Calculated properties

Task: estimate the transition-state theory on rev-vdW-DF2//r²SCAN+rVV10 (no better than guessing on published processes) result for the initial uptake of bis(cyclopentadienyl)ruthenium after the inhibitor 3-hexyne (100 Pa; a full layer wherever it stays) on clean ruthenium (0001) versus OH-terminated amorphous SiO2 (4.1 OH/nm²) (at 10 Pa precursor) (remark: this method missed its lab check on sticking probabilities; first steps on ideal surfaces, not a film's selectivity; one patch of a glass that a learned potential made; the slab has a lower form; this approach missed its lab check on selectivity; uptake on Ru(0001) is rough).
Answer: log10 of the Ru(0001)/SiO2 uptake rate ratio at 150 °C -14.7, log10 of the Ru(0001)/SiO2 uptake rate ratio at 250 °C -12.8 and log10 of the Ru(0001)/SiO2 uptake rate ratio at 350 °C -11.5